DFT results

GGA-PBE gives the (111) facet of MgCd$_{3}$ (Pm$\bar{3}$m, #221) (5.1 Å film) an E$_{vac}$ − E$_{F}$ of 4.01 eV.